Q: What does DFT (PBEsol) give for V<sub>In</sub> (q = 0) (site 2 of 5) in GaIn<sub>5</sub>N<sub>6</sub> (space group P3m1, #156) (36-atom cell)?
A: The mean radial displacement of the defect's first coordination shell (positive outward) is 0.195 Å and the maximum host-atom displacement is 0.262 Å.

Q: What does PET-MAD-S 1.6 (machine-learned potential) give for ordered Ti<sub>0.5</sub>Zr<sub>0.5</sub> (space group Pmmn, #59)?
A: The atomic volume is 20.7 Å³ per atom.

Task: estimate the r2SCAN meta-GGA result for Mn<sub>Cr</sub> in Z phase (CrNNb) (1 in 8) (remark: doubtful).
Answer: substitution energy 0.38 eV

Task: estimate the DFT (PBEsol) result for AlAs<sub>3</sub>In<sub>2</sub> (space group Cm, #8).
Answer: highest zone-center phonon frequency of the computed cell 341.8 cm^-1

Task: estimate the DFT (PBEsol) result for AlCdInO<sub>4</sub> (space group R3m, #160) (remark: without LO-TO splitting).
Answer: highest phonon wavenumber at q = 0 (without LO–TO splitting) 672 cm^-1

Task: estimate the WC result for La<sub>2</sub>NP (space group R-3m, #166).
Answer: near-Fermi-level density of states (DOS, window half-width ≈ 0.4 eV) 0.192 states/eV per atom

Q: What does PBE+D3(BJ) give for a two-dimensional (2D) nanosheet of MoSeTe (space group P3m1, #156) (2 layers) (remark: doubtful)?
A: The EA is 4.70 eV.

Q: What does DFT-LDA give for β-NaS (space group P6<sub>3</sub>/mmc, #194)?
A: The calculated lowest direct band-gap energy E<sub>dir</sub> is 1.074 eV.

Q: What does PBEsol+D3(BJ) give for the (100) ordered AgI<sub>0.5</sub>Br<sub>0.5</sub> surface (space group P4/nmm, #129) (8.6 Å film)?
A: The EA is 4.37 eV.

Task: estimate the MACE-MPA-0 (machine-learned potential) result for the (110) surface of MnCoAlSi (space group F-43m) (7.9 Å film).
Answer: specific surface energy 1.55 J m-2

Task: estimate the DFT (PBEsol) result for the (111) L12 MnNi<sub>3</sub> surface (8.1 Å film).
Answer: near-Fermi-level density of states (DOS, window half-width ≈ 0.2 eV) 1.260 states/eV per atom, spin polarisation of the electronic states near the Fermi level -9.63 % and largest on-site spin moment 3.402 μB

Task: estimate the DFT-LDA result for a two-dimensional (2D) nanosheet of NbSTe (space group R3m, #160) (1 layer).
Answer: near-Fermi-level density of states (DOS, window half-width ≈ 0.2 eV) 1.135 states/eV per atom

Task: estimate the DFT (PBE) result for As<sub>Na</sub> in cubic Laves phase Au<sub>2</sub>Na (1 in 8).
Answer: near-Fermi-level density of states (DOS, window half-width ≈ 0.4 eV) 0.294 states/eV per atom

Task: estimate the PBE+D4 result for AsClCuGa (space group Cc, #9) (remark: doubtful: it includes the strain energy of another functional's geometry).
Answer: formation energy -0.26 eV per atom

Q: What does SevenNet-0 (machine-learned potential) give for the (100) surface of monoclinic GaAlO3 (space group C2/m) (11.7 Å film)?
A: The specific surface energy is 0.60 J m-2.

Task: estimate the r2SCAN meta-GGA result for the (010) CNY surface (space group C2/m, #12) (9.3 Å film).
Answer: average nearest-neighbor distance 1.665 Å, slab thickness between the outermost nuclei 7.867 Å and shortest nearest-neighbor distance 1.252 Å

Task: estimate the GFN1-xTB (tight binding) result for Al<sub>Si</sub> (site 1 of 5) in CGe<sub>5</sub>Si<sub>5</sub>Sn (space group Pm, #6) (1 in 10).
Answer: near-Fermi-level density of states (DOS, window half-width ≈ 0.4 eV) 0.301 states/eV per atom

Q: What does WC give for Sr4HfTiNb2O12 (space group I4/mmm)?
A: The atomic volume is 12.9 Å³ per atom.

Q: What does DFT (PBEsol) give for ordered Cd<sub>0.5</sub>Hg<sub>0.5</sub>S (space group P3m1, #156)?
A: The atomic volume is 25.2 Å³ per atom.

Task: estimate the PW91 result for ordered CaMg<sub>0.5</sub>Cd<sub>0.5</sub>Si<sub>2</sub>O<sub>6</sub> (space group C2, #5) (remark: doubtful: it includes the strain energy of another functional's geometry).
Answer: alloy formation enthalpy from the C2/c parent compounds CaMgSi<sub>2</sub>O<sub>6</sub> and CaCdSi<sub>2</sub>O<sub>6</sub> 6.176 meV atom⁻¹

Task: estimate the DFT (PBEsol) result for Sn<sub>Sb</sub> in ordered GaSb<sub>0.75</sub>P<sub>0.25</sub> (space group P-43m, #215) (8.33% Sn).
Answer: unit-cell parameter a 5.941 Å, ⟨d<sub>NN</sub>⟩ (dopant site, 4-fold coordination) 2.596 Å and per-atom volume change ΔV/V<sub>0</sub> -0.053 %

In the lab, O2Si (amorphous) shows an ionisation energy of 9.4 eV.
Task: estimate the DFT (PBEsol) result for the (10-10) alpha-quartz O<sub>2</sub>Si surface (11.4 Å film) (remark: doubtful: the cell's symmetry or starting geometry may have kept it from a lower structure).
Answer: IP 7.41 eV

Task: estimate the DFT (PBEsol) result for As<sub>4</sub>Ga<sub>3</sub>In<sub>4</sub>Sb<sub>3</sub> (space group P1, #1).
Answer: unit-cell parameter a 4.308 Å, cell parameter along the b axis 9.650 Å and unit-cell parameter c 10.53 Å

Task: estimate the optB88-vdW result for BiSbTe<sub>3</sub> (space group P2/m, #10) (remark: doubtful: the gap is so narrow that the bands may be crossed or inverted).
Answer: calculated energy band gap 0.12 eV

Task: estimate the r2SCAN+rVV10 result for S substituting for Cl in LiCl (space group Immm) (under +1.5% of biaxial strain in the (110) plane, 1 in 27).
Answer: substitution energy 3.39 eV

Task: estimate the DFT-LDA result for the (001) surface of Ag4WO4 (space group I4/mmm) (9.7 Å film).
Answer: EA 4.29 eV

Q: What does rev-vdW-DF2 give for the (100) CGe<sub>2</sub>Pb<sub>2</sub>Sn surface (space group I-4m2, #119) (8.3 Å film) (remark: doubtful)?
A: The near-Fermi-level density of states (DOS, window half-width ≈ 0.2 eV) is 0.294 states/eV per atom.

Task: estimate the DFT-LDA result for Al substituting for Si (site 1 of 2) in GeSi5N8 (space group I-4) (1 in 10) (remark: doubtful: it includes the strain energy of another functional's geometry).
Answer: substitution energy 1.18 eV

Task: estimate the DFT (PBEsol) result for the (100) LaPd<sub>2</sub>Sb<sub>2</sub> surface (space group P4/nmm, #129) (4.6 Å film).
Answer: specific surface energy 0.81 J m-2

As measured, undoped GaP0.5As0.5 (alloy, F-43m) has a band gap of 2.05 eV.
Q: What does vdW-DF2 give for Sn<sub>Ga</sub> (next to 3 As and 1 P) in CuPt-ordered GaP<sub>0.5</sub>As<sub>0.5</sub> (space group R3m, #160) (1 in 14)?
A: The calculated maximum bandgap in the neighbourhood of the Fermi energy is 0.333 eV and the calculated ε(lowest unoccupied) − ε(highest occupied) is 0.000 eV.

Q: What does HSE06@PBE give for the (11-20) GeLi<sub>2</sub>O<sub>6</sub>W surface (space group R-3, #148) (10.1 Å film)?
A: The IP is 7.91 eV.

Task: estimate the DFT (PBEsol) result for Pt<sub>2</sub>Si<sub>2</sub>Th (space group Immm, #71) (under -1.2% of biaxial strain in the (100) plane).
Answer: near-Fermi-level density of states (DOS, window half-width ≈ 0.4 eV) 0.517 states/eV per atom